First-principles data

Compound & Symmetry & Method & Volume [Å³ per atom] \\
\hline
Ge$_{5}$Si$_{2}$C$_{3}$ & Cm & DFT-PBEsol & 14 \\
InAlN$_{2}$ (indium aluminum nitride) & P3m1 & DFT-r2SCAN & 13 \\